Calculated properties

Si on C's site near the interface of nitrided SiO2 on the polar faces of 4H-SiC, 3.1 Å into the 4H-SiC from interface 2, the C face, (000-1), of 4H-SiC against nitrided SiO2, at a site bonded to 4 Si | hybrid DFT (HSE06) (remark: one site in one model) | M_tot (spin) for charge state +3: 1 μB | Si–C bond length, the shortest bond of the Si atom, in charge state +3: 1.814 angstrom | net atomic charge on the Si atom from IAO population analysis, charge state +3: 0.74 e | maximum Hirshfeld spin moment on a single atom (Si), charge state +3: 0.17 μB